DFT results

AuIrF8 in C2 was studied in r2SCAN, where its crystallographic density D_x equals 5.99 g/cc, its formation energy with respect to competing phases equals 51 meV/atom and its cohesive energy equals 3.16 eV/atom.

B2 Bi1 Na1 O6 in #148 was studied in r2SCAN, where its crystallographic density D_x equals 5.08 g/cc, its formation energy with respect to competing phases equals 28 meV/atom and its cohesive energy equals 5.23 eV/atom.